Simulation summary

rVV10 gives C7H10O5 (P2_1) a computed minimum vertical band gap of 4.369 eV.
LDA predicts that InB2N3 (P6_3/m) (at 3 GPa) has a computed minimum vertical band gap of 1.602 eV.
DD-r²SCANH gives AlGaS2Se (Cmc2_1) ((010) in-plane biaxial strain of -1.6%) a computed minimum vertical band gap of 3.884 eV.
r²SCAN predicts that Ga6As3P2Sb (Cm) (under uniaxial strain of +3% in the [001] direction, other dimensions fixed) has a computed minimum vertical band gap of 0.432 eV.
HSE06 predicts that BaTi2O5 (C2/m) (+1.12% shear strain between [100] and [010]) has a computed minimum vertical band gap of 3.870 eV.
HSE12 gives Tl2Ni3Se4 (Fmmm) (+3.6% shear deformation between [010] and [100]) a computed minimum vertical band gap of 1.387 eV.
HISS gives MgCd4S4Te (R3m) a computed minimum vertical band gap of 1.201 eV.
r²SCAN gives Sn2Ge5Se3Te4 (Cm) ((100) in-plane biaxial strain of +1%) a computed minimum vertical band gap of 0.242 eV.
PBE0@PBE predicts that elpasolite Cs2NaYBr6 ((001) in-plane biaxial strain of +0.8%) has a computed minimum vertical band gap of 6.455 eV.
B1WC predicts that CsKHgPb (Ama2) has a computed minimum vertical band gap of 1.089 eV.
r²SCAN gives MgZn2HgSTe3 (Pm) a computed minimum vertical band gap of 0.673 eV.
LDA gives Au2HgSiSeTe3 (P1) a computed minimum vertical band gap of 0.277 eV.
DD-RSH-CAM predicts that Rb2Al2Se3S (P1) (at 1 GPa) has a computed minimum vertical band gap of 4.861 eV.
HSE06+D3(BJ) gives AgC4P3 (Ima2) a computed minimum vertical band gap of 0.482 eV and a median optical transition energy E_med of 1.696 eV.
rMGGAC gives Ga3AlN3P (R3m) ((0001) in-plane biaxial strain of -1.5%) a computed minimum vertical band gap of 0.505 eV.
rVV10 gives CH6F6N3As (R-3m) (at the lattice parameters of CH6F6N3P) a computed minimum vertical band gap of 2.348 eV.